Computed values

At the PBEsol on HSE06 geometries level, the (F(O)–N(O)) defect complex in o-HfO2 [Pca2_1, no. 29] (charge +1, spin 1/2, on the O site with 3 Hf at a mean 2.10 Å and the O site with 3 Hf at a mean 2.10 Å, about C1 symmetry, nucleus: Hf with 1 N at 2.10 Å and 6 O at 2.13 to 2.22 Å, 2.1 Å from the atom with the most spin) (remark: the electron may be partly the host's own; the isotropic part lacks core polarization) shows an A_iso(¹⁷⁷Hf) of -20.2 MHz and a ¹⁷⁷Hf anisotropic hyperfine parameter b (A∥ = a + 2b) of 0.47 MHz.